First-principles data

EAM (force field) gives Ni3PdPt [Imm2] an atomic volume of 12.4 Å³ per atom.
vdW-DF predicts that In2NP [P4/nmm] (at 2 GPa) has an atomic volume of 19.4 Å³ per atom.
r2SCAN meta-GGA predicts that Co2NiO6Ti [R3] has an atomic volume of 9.4 Å³ per atom.
MACE-MPA-0 (machine-learned potential) predicts that MgAg5 [P-62m] has an atomic volume of 18.1 Å³ per atom.
DFT (PBEsol) predicts that Al6Zr [Fm-3m] has an atomic volume of 18.5 Å³ per atom.
MACE-MPA-0 (machine-learned potential) gives Mg3N4W [C2/m] (+0.5% biaxial strain in the (001) plane) an atomic volume of 12.9 Å³ per atom.
r2SCAN meta-GGA gives HfNbSe6Sr2 [P4/mmm] an atomic volume of 27.0 Å³ per atom.
DFT (PBEsol) gives CoPd5 [R32] (-3% biaxial strain in the (0001) plane) an atomic volume of 13.6 Å³ per atom.